Computed values

## tungstic oxide (WO₃) (space group P2₁/c, No. 14), interstitial aluminum
HSE06 results
remark: a lower state may be missing; a less sure level; may be too deep; the host's gap is unsure; this method missed its lab check
transition level above valence band (+3/+2): 2.96 eV
transition level below conduction band (+3/+2): 0.14 eV